## monoclinic WNiRh (C2/m, #12), SL with (m, n) = (2, 2)
r2SCAN results
average distance between Rh and its 12 nearest neighbours: 2.687 Å
average distance between Ni and its 12 nearest neighbours: 2.641 Å

## monoclinic Ta<sub>2</sub>NiRh (P2/m, #10), SL with (m, n) = (4, 4)
r2SCAN results
average distance between Rh and its 12 nearest neighbours: 2.791 Å
average distance between Ni and its 12 nearest neighbours: 2.731 Å